Computed values

Crystal, Case, Theory, Remark, 2D elastic constant C11 of one layer [N/m], 2D elastic constant C12 of one layer [N/m]
a parallel bilayer of GaSe-type AlSe sliding from AbbA BccB to AbbA CaaC stacking, "sites lettered from the bottom, anions in capitals", LDA, not checked against measurements, 77.4, 19.1